| Formula | Space group | System | Functional | Result |
|---|---|---|---|---|
| SrBi6V4O20 (1-22) | No. 2 | - | r²SCAN | surface energy per unit area 0.56 J/m² |
| TaNiP | No. 189 | double counting: fixed, bands: r2scan, kelvin: 600 | r2SCAN+DMFT at 600 K with a fixed double counting | smaller of the magnetic-ion shares of the valence and conduction band edge states in DMFT, taken as 0 when no gap exists or a wide band sets it 0.00 % |
| Ca2ZnSn3 | P63/mmc | (11-21) surface | r²SCAN | surface energy per unit area 0.79 J/m² |
| Zr6FeSb2 | P-62m | - | r²SCAN | shear modulus μ 54 GPa; Young's modulus 139 GPa |